Computed values

compound  system  method  remark  binding energy (positive if bound) relative to interstitial H 5.6 Å into the amorphous HfO2 (Fermi level at the VBM of monolayer WS2) [eV]  binding energy (positive if bound) relative to interstitial H 5.6 Å into the amorphous HfO2 (Fermi level at mid-gap of monolayer WS2) [eV]  binding energy (positive if bound) relative to interstitial H 5.6 Å into the amorphous HfO2 (Fermi level at the CBM of monolayer WS2) [eV]
complex of added H and an O dangling bond (two Hf nearest neighbors) in the vicinity of the a-HfO2/single-layer WS2 interface  in the amorphous HfO2, 1.2 Å away from interface 2  r2SCAN+rVV10  one site in one model; a lower structure may be missing; not checked against measurements  0.38  0.38  0.38